Formula, Symmetry, measured, Theory, Result
silicon nitride, P2/m, "Si3N4 (c (cubic), Fd-3m): band gap = 4.8 eV", r²SCAN, calculated Eg^dir 3.34 eV
SrLaMgFeO₅, P4mm, -, HSE06, calculated Eg^dir 3.74 eV; D_calc 5.40 g cm⁻³; energy above the lowest-energy combination of other phases 76 meV per atom